Calculated properties

[GGA-PBE] ScTaC2 (R-3m), (11-20) surface, 7.9 Å film (remark: doubtful: it includes the strain energy of another functional's geometry): E_surf = 3.21 J/m²
[r²SCAN+D3(BJ)] PdTaNbS6 (No. 8), nanosheet, 2-layer: electronic density of states near the Fermi level (within about 0.2 eV) = 0.121 states/eV per atom
[LDA] antifluorite K2Se, neutral Se vacancy, 24-site supercell: mean outward NN displacement Δr around the defect = 0.079 Å, maximum host-atom displacement = 0.079 Å
[PBEsol+D3(BJ)] CuPt-ordered InGaP2, (11-20) surface plane, 8.0 Å slab (remark: doubtful: it includes the strain energy of another functional's geometry): E_surf = 0.97 J/m²